Simulation summary

Crystal, Space group, Case, Theory, Remark, Result
hexagonal ZrB2, No. 191, Nb interstitial migration, RPBE on r2SCAN geometries, not checked against measurements; may not be converged with the cell's size, solution energy at the highest saddle (against bulk Nb) 14.17 eV
hexagonal Ti, No. 194, Ru interstitial migration, RPBE on r2SCAN geometries, not checked against measurements, solution energy at the highest saddle (against bulk Ru) 1.27 eV